Task: estimate the PBEsol result for the band of the O-H stretch of hydrogen-bonded OH bonded to Si (the lower in wavenumber of 2 such; one mode per cell) at the reacting site after the step O-MoCl4* + H2O → O-MoCl3(OH)* + HCl (earlier: MoCl5 binds at O-H and loses Cl as HCl) on Q³ α-cristobalite SiO2(101) surface (4.9 SiOH nm⁻²) (1.6 nm² supercell) (remark: such values missed their lab check in r2SCAN+rVV10; the product may have lower forms).
Answer: harmonic vibrational wavenumber ν̃ 3304 1/cm